Simulation summary

At the r2SCAN level, an extra Nb atom in hydrogenated amorphous silicon carbonitride (SiCN:H) with 39% H (charge +2, mean over cells' lowest sites) (remark: the glass is a bond-switching model) shows a q_Bader(Nb) of 1.81 e and a N↑ − N↓ of 1 μ_B.